First-principles data

| Formula | Case | Theory | Remark | Result |
|---|---|---|---|---|
| CH3-capped (101) facet of SiO2 in the α-cristobalite phase with 4.9 Si–CH3 bonds per nm² | N atom (in N2O; bonded to N and O) of reacted N2O (turned into CH3N2O (with CH3 from the slab, on Si)), adsorbed at a surface density of 0.61 × 10¹⁴ per cm² | PBEsol ΔSCF on r2SCAN+rVV10 geometries | its lab check passed, but had no case like this; other products may be lower; less sure, as electrons probably drifted into a level that the hole pulls down | core-level N 1s binding energy (from the vacuum level of the adsorbate-free surface, calibrated to one measured line) 406.98 eV |
| oxygen vacancy in amorphous In–Ga–Zn–O (In:Ga:Zn = 1:4:1) | Fermi energy at EC, chemical potential set by ½O2 | HSE06 (relaxed in HSE06) | a learned potential made the glass; not checked against measurements; some of its traps are shallow in r2SCAN, and may ionise in a larger cell | standard deviation over sites of the formation energy (charge 0) 0.37 eV |